Calculated properties

Task: estimate the r2SCAN result for Al5Ni3Zr2 [#36].
Answer: dNN(Ni–Al) 2.39 Å and dNN(Zr–Ni) 2.59 Å

Task: estimate the r2SCAN result for Ca5Pd4 [C2/m].
Answer: nearest-neighbour spacing d(Pd–Pd) 2.70 Å and dNN(Ca–Pd) 2.84 Å

Q: What does r2SCAN give for Al2Ni2Y [#139]?
A: The nearest-neighbour spacing d(Ni–Ni) is 2.33 Å, the dNN(Ni–Al) is 2.42 Å and the dNN(Y–Ni) is 3.05 Å.

Task: estimate the r2SCAN result for F5MgSb [#14].
Answer: dNN(Mg–F) 1.96 Å and dNN(Sb–F) 2.01 Å

Task: estimate the r2SCAN result for CoRhY2 [#123].
Answer: dNN(Y–Co) 2.95 Å and dNN(Y–Rh) 2.95 Å

Q: What does r2SCAN+rVV10 give for BF9Ge3 [#14]?
A: The dNN(B–F) is 1.38 Å and the dNN(Ge–F) is 1.85 Å.

Task: estimate the r2SCAN result for AuIrTi2 [#123].
Answer: dNN(Ti–Ir) 2.69 Å and dNN(Ti–Au) 2.88 Å

Q: What does r2SCAN give for La2P4ScY [#10]?
A: The dNN(Sc–P) is 2.79 Å, the dNN(Y–P) is 2.84 Å and the dNN(La–P) is 2.95 Å.

Task: estimate the r2SCAN+rVV10 result for K12O3SI4 [Im-3m].
Answer: dNN(K–O) 2.50 Å, dNN(K–S) 2.92 Å and dNN(K–I) 3.83 Å

Q: What does r2SCAN give for F10K4ORu2 [#139]?
A: The dNN(Ru–O) is 1.76 Å, the dNN(Ru–F) is 1.89 Å and the dNN(K–F) is 2.82 Å.

Task: estimate the r2SCAN result for Ga2PdRh2 [#127].
Answer: dNN(Rh–Ga) 2.48 Å and dNN(Pd–Ga) 2.68 Å

Q: What does r2SCAN give for Ta5AlP2 [I4/mcm]?
A: The dNN(Ta–P) is 2.54 Å and the dNN(Ta–Al) is 2.77 Å.

Q: What does r2SCAN+rVV10 give for Br6NaRb2Yb [#225]?
A: The dNN(Yb–Br) is 2.73 Å, the dNN(Na–Br) is 2.81 Å and the dNN(Rb–Br) is 3.91 Å.

Task: estimate the r2SCAN result for CoGa5Sc3 [#38].
Answer: dNN(Co–Ga) 2.41 Å, nearest-neighbour spacing d(Ga–Ga) 2.60 Å and dNN(Sc–Ga) 2.76 Å

Q: What does r2SCAN give for F8LiPu2 [#12]?
A: The dNN(Li–F) is 2.09 Å and the dNN(Pu–F) is 2.32 Å.

Task: estimate the r2SCAN result for Sc4CoPd [C2/c].
Answer: dNN(Sc–Co) 2.60 Å and dNN(Sc–Pd) 2.82 Å

Task: estimate the r2SCAN+rVV10 result for Cl4Fr2Pb [#139].
Answer: dNN(Pb–Cl) 2.80 Å and dNN(Fr–Cl) 3.45 Å

Task: estimate the r2SCAN+rVV10 result for AcAgBr6Rb2 [#14].
Answer: dNN(Ag–Br) 2.83 Å, dNN(Ac–Br) 3.01 Å and dNN(Rb–Br) 3.42 Å

Q: What does r2SCAN give for CaLa2Co [R-3m]?
A: The dNN(La–Co) is 2.76 Å and the nearest-neighbour spacing d(Ca–Ca) is 4.01 Å.

Q: What does r2SCAN give for monoclinic promethium sesquioxide?
A: The dNN(Pm–O) is 2.28 Å.

Task: estimate the r2SCAN+rVV10 result for Al2Br8Rh [#12].
Answer: dNN(Al–Br) 2.26 Å and dNN(Rh–Br) 2.51 Å

Task: estimate the r2SCAN result for Ca6PSn2 [#189].
Answer: dNN(Ca–P) 3.05 Å and dNN(Ca–Sn) 3.17 Å

Task: estimate the r2SCAN result for Al2CoTa6 [#189].
Answer: dNN(Ta–Co) 2.46 Å and dNN(Ta–Al) 2.75 Å

Task: estimate the r2SCAN+rVV10 result for Fr2KTaTe4 [I-42m].
Answer: dNN(Ta–Te) 2.62 Å, dNN(K–Te) 3.43 Å and dNN(Fr–Te) 3.79 Å

Q: What does r2SCAN+U give for MnTi3(PO4)6 [R3]?
A: The dNN(P–O) is 1.51 Å, the dNN(Mn–O) is 1.86 Å and the dNN(Ti–O) is 1.91 Å.

Task: estimate the r2SCAN+rVV10 result for BaCFe [#129].
Answer: dNN(Fe–C) 1.95 Å and dNN(Ba–C) 3.15 Å

Q: What does r2SCAN give for BaRh2Cu3 [Cmcm]?
A: The dNN(Rh–Cu) is 2.53 Å and the dNN(Ba–Cu) is 3.13 Å.

Q: What does r2SCAN give for CsCuF6Sr [#74]?
A: The dNN(Cu–F) is 1.88 Å, the dNN(Sr–F) is 2.35 Å and the dNN(Cs–F) is 2.92 Å.

Q: What does r2SCAN give for Ir2O12Y5 [#12]?
A: The dNN(Ir–O) is 1.95 Å and the dNN(Y–O) is 2.29 Å.

Q: What does r2SCAN give for Cs2H3O8PSe [#14]?
A: The dNN(H–O) is 1.02 Å, the dNN(P–O) is 1.48 Å, the dNN(Se–O) is 1.63 Å and the dNN(Cs–O) is 3.06 Å.

Task: estimate the r2SCAN result for Ag5F8In [#82].
Answer: dNN(In–F) 2.15 Å and dNN(Ag–F) 2.36 Å

Q: What does r2SCAN give for NbTe4Zr4 [#87]?
A: The dNN(Zr–Te) is 2.92 Å and the dNN(Nb–Te) is 3.06 Å.